{"compound": "ordered Ga0.5Al0.5", "space_group": "#166", "system": "(10-10)-oriented surface, t_film = 6.7 Å", "method": "GGA-PBE", "work function [eV]": 4.3}